Task: estimate the PBEsol ΔSCF on r2SCAN+rVV10 geometries result for a C atom (bonded to H and 2 C, and to Si of the surface) of intact adsorbed hexafluoroacetylacetone (enol) on clean (0001) surface of β-Si3N4 (surface coverage 0.67 nm⁻²) (remark: its lab check passed, but had no case like this; the surface is metastable, as it has a lower form; at best metastable, as a reacted form is lower).
Answer: C 1s core-level binding energy (CLBE, from the surface's pre-adsorption vacuum level, aligned to one measured peak) 290.88 eV

Task: estimate the HSE06 ΔSCF on r2SCAN+rVV10 geometries result for a C atom (in a molecule with no bond to the surface; bonded to 3 F and C) of intact adsorbed CF3COOH on Si(100)-(2×1), with one OH and one H on each dimer, and every OH on the same side of the row (coverage 0.85 per nm²) (remark: the surface is metastable, as it has a lower form; at best metastable, as a reacted form is lower; less sure, as electrons probably drifted into a level that the hole pulls down).
Answer: C 1s core-level binding energy (CLBE, from the surface's pre-adsorption vacuum level, aligned to one measured peak) 297.78 eV

Q: What does r2SCAN ΔSCF on r2SCAN+rVV10 geometries give for a C atom (bonded to H, 2 C and Ru; one of 5 alike) of intact adsorbed RuCpEt(CO)2 on Cu(111) (clean surface) (surface coverage 1.14 nm⁻²) (remark: its lab check passed, but had no case like this; a charge-transfer final state, so the main line may lie higher)?
A: The EB(C 1s) (EF = 0, calibrated to one experimental line) is 285.27 eV.

Q: What does HSE06 ΔSCF on r2SCAN+rVV10 geometries give for a C atom (in C8H19N2OW; bonded to N and 3 C; one of 2 alike) of the adsorbed product of the step O-W(NtBu)2(NMe2)* + H2O → O-W(NtBu)2(OH)* + HNMe2 (earlier: W(NtBu)2(NMe2)2 binds at O-H and loses NMe2 as HNMe2) on InGaZnO4 (amorphous, 6.9 surface OH per nm²) (surface coverage 0.86 nm⁻²) (remark: its lab check passed, but had no case like this; one small patch, and a learned potential made the glass; the surface is metastable, as it has a lower form; the product may have lower forms)?
A: The C 1s core-level binding energy (CLBE, from the surface's pre-adsorption vacuum level, aligned to one measured peak) is 290.86 eV.

Q: What does r2SCAN ΔSCF on r2SCAN+rVV10 geometries give for a C atom (in C4H10Al; bonded to 3 H and C; one of 2 alike) of the adsorbed product of the step AlEt3 → AlEt2* + Et* on pristine TiN(100) (surface coverage 0.86 nm⁻²) (remark: its lab check passed, but had no case like this; the product may have lower forms; the hole is probably overscreened in this small cell)?
A: The EB(C 1s) (EF = 0, calibrated to one experimental line) is 285.46 eV.

Task: estimate the r2SCAN ΔSCF on r2SCAN+rVV10 geometries result for a C atom (bonded to O and W; one of 6 alike) of intact adsorbed W(CO)6 on amorphous Al2O3 with 7.2 F per nm² (coverage 0.90 per nm²) (remark: its lab check passed, but had no case like this; one small patch, and a learned potential made the glass; the surface is metastable, as it has a lower form).
Answer: C 1s core-level binding energy (CLBE, from the surface's pre-adsorption vacuum level, aligned to one measured peak) 293.77 eV

Q: What does HSE06 ΔSCF on r2SCAN+rVV10 geometries give for a C atom (in C5CrO5; bonded to O and Cr; C-O 1.15 Å, C-Cr 1.89 Å; one of 4 alike) of the adsorbed product of the step Cr(CO)6 → Cr(CO)5* + CO on α-cristobalite SiO2(101) with 4.9 Q³ silanols/nm² (surface coverage 0.61 nm⁻²) (remark: its lab check passed, but had no case like this; the product may have lower forms; less sure, as electrons probably drifted into a level that the hole pulls down)?
A: The C 1s core-level binding energy (CLBE, from the surface's pre-adsorption vacuum level, aligned to one measured peak) is 292.74 eV.

Q: What does PBEsol ΔSCF on r2SCAN+rVV10 geometries give for a C atom (in C2H6N; bonded to 3 H and N; one of 2 alike) of the adsorbed product of the step Ta(NMe2)5 → Ta(NMe2)4* + NMe2* on p(2×2) asymmetric-dimer reconstruction of clean Ge(100) (surface coverage 0.78 nm⁻²) (remark: its lab check passed, but had no case like this; the product may have lower forms)?
A: The C 1s core-level binding energy (CLBE, from the surface's pre-adsorption vacuum level, aligned to one measured peak) is 290.27 eV.

Q: What does r2SCAN ΔSCF on r2SCAN+rVV10 geometries give for a C atom (in C4CrO4; bonded to O and Cr, and to Rh of the surface; C-O 1.17 Å, C-Cr 2.02 Å, C-surface Rh 2.03 Å) of reacted Cr(CO)6 (split into C4CrO4 (on Rh) and 2 × CO (on Rh)) on Rh(111) (clean surface) (surface coverage 1.01 nm⁻²) (remark: its lab check passed, but had no case like this; other products may be lower)?
A: The EB(C 1s) (EF = 0, calibrated to one experimental line) is 285.05 eV.

Q: What does r2SCAN ΔSCF on r2SCAN+rVV10 geometries give for a C atom (bonded to 3 H and Al; C-Al 1.94 Å) of intact adsorbed AlMe3 on F-terminated amorphous HfO2 (6.7 F nm⁻²) (surface coverage 0.84 nm⁻²) (remark: its lab check passed, but had no case like this; one small patch, and a learned potential made the glass; the surface is metastable, as it has a lower form)?
A: The C 1s core-level binding energy (CLBE, from the surface's pre-adsorption vacuum level, aligned to one measured peak) is 288.29 eV.

Q: What does PBEsol ΔSCF on r2SCAN+rVV10 geometries give for a C atom (bonded to H, 2 C and Hf) of intact adsorbed HfCp(NMe2)3 on hydroxylated w-ZnO(0001) with a bridging OH coverage of 5.6 nm⁻² (surface coverage 0.92 nm⁻²) (remark: its lab check passed, but had no case like this; the slab has an unscreened polarization field; partly dissociated, with a bond stretched by over 18%; the slab's own field lowers the top's lines by roughly 0.2 eV against the substrate's; a bond of the surface opens)?
A: The C 1s core-level binding energy (CLBE, from the surface's pre-adsorption vacuum level, aligned to one measured peak) is 286.49 eV.

Task: estimate the PBEsol ΔSCF on r2SCAN+rVV10 geometries result for a C atom (in C11H10Co2O5; bonded to 2 C and 2 Co) of the adsorbed product of the step CCTBA → CO* + C11H10Co2O5* (CCTBA dissociates at its Co-C bond) on bare Co(0001) (coverage 1.19 per nm²) (remark: its lab check passed, but had no case like this; the product may have lower forms).
Answer: EB(C 1s) (EF = 0, calibrated to one experimental line) 283.85 eV

Task: estimate the r2SCAN ΔSCF on r2SCAN+rVV10 geometries result for a C atom (in C7H10NZr; bonded to 2 H, N and Zr) of the adsorbed product of the step O-Zr(C5H5)(NMe2)2* → O-Zr(C5H5)(NMeCH2)* + HNMe2 (earlier: ZrCp(NMe2)3 binds at O-H and loses NMe2 as HNMe2) on hydroxylated m-ZrO2(-111) at a bridging OH coverage of 4.5 nm⁻² (surface coverage 0.75 nm⁻²) (remark: its lab check passed, but had no case like this; the product may have lower forms).
Answer: C 1s core-level binding energy (CLBE, from the surface's pre-adsorption vacuum level, aligned to one measured peak) 288.02 eV

Q: What does HSE06 ΔSCF on r2SCAN+rVV10 geometries give for a C atom (bonded to 3 H and Al; one of 2 alike) of intact adsorbed AlMe2Cl on amorphous Si2N2O surface bearing 1.7 NH2, 3.4 OH and 3.4 NH nm⁻² (surface coverage 0.85 nm⁻²) (remark: its lab check passed, but had no case like this; one small patch, and a learned potential made the glass; the surface is metastable, as it has a lower form)?
A: The C 1s core-level binding energy (CLBE, from the surface's pre-adsorption vacuum level, aligned to one measured peak) is 287.98 eV.

Task: estimate the r2SCAN ΔSCF on r2SCAN+rVV10 geometries result for a C atom (in C3H9Si; bonded to 3 H and Si; one of 3 alike) of reacted SiMe3Cl (split into C3H9FSi (with F from the slab, with no bond to the surface) and Cl (on Ga)) on GaN(10-10), with one F on each top Ga and one H on each top N (surface coverage 1.01 nm⁻²) (remark: its lab check passed, but had no case like this; other products may be lower).
Answer: C 1s core-level binding energy (CLBE, from the surface's pre-adsorption vacuum level, aligned to one measured peak) 289.89 eV

Task: estimate the PBEsol ΔSCF on r2SCAN+rVV10 geometries result for a C atom (in C2H6AlO; bonded to 3 H and C) of the adsorbed product of the step O-AlEt2* + H2O → O-AlEt(OH)* + C2H6 (earlier: AlEt3 monomer binds at O-H and loses Et as C2H6) on Ta2O5 (amorphous, 4.7 surface OH per nm²) (surface coverage 0.79 nm⁻²) (remark: its lab check passed, but had no case like this; one small patch, and a learned potential made the glass; the surface is metastable, as it has a lower form; the product may have lower forms).
Answer: C 1s core-level binding energy (CLBE, from the surface's pre-adsorption vacuum level, aligned to one measured peak) 289.12 eV